{"compound": "BeMg2O3", "space_group": "Cmc2_1", "method": "r2SCAN", "ΔHf [eV per atom]": -2.87}
{"compound": "Cr2N", "space_group": "Pnnm", "method": "r2SCAN", "ΔHf [eV per atom]": -0.43, "experiment": "Cr2N (P-31m): formation enthalpy -126 kJ/mol, or -0.435 eV/atom (298 K)"}
{"compound": "CuSb2", "space_group": "Pnnm", "method": "r2SCAN+rVV10", "ΔHf [eV per atom]": 0.08}
{"compound": "Os2HfSn", "space_group": "Fm-3m", "method": "r2SCAN+rVV10", "ΔHf [eV per atom]": -0.34}
{"compound": "Mg2SrH6", "space_group": "P4/mmm", "method": "r2SCAN", "ΔHf [eV per atom]": -0.41}
{"compound": "SnAg2Te3", "space_group": "P-3m1", "method": "r2SCAN+rVV10", "ΔHf [eV per atom]": -0.12}
{"compound": "Zn5Ta3Ba", "space_group": "P-6m2", "method": "r2SCAN", "ΔHf [eV per atom]": -0.13}
{"compound": "Al3FeMn2", "space_group": "P-3m1", "method": "PBEsol", "ΔHf [eV per atom]": -0.23}
{"compound": "CoLi2O2", "space_group": "I4_1/acd", "method": "r2SCAN+U", "ΔHf [eV per atom]": -1.70}
{"compound": "CuSrLiO2", "space_group": "C2/c", "method": "r2SCAN", "ΔHf [eV per atom]": -1.90}
{"compound": "Ga2Co3Zr", "space_group": "P-3m1", "method": "r2SCAN", "ΔHf [eV per atom]": -0.32}
{"compound": "Ti4CO2", "space_group": "Cmmm", "method": "r2SCAN+rVV10", "ΔHf [eV per atom]": -1.97}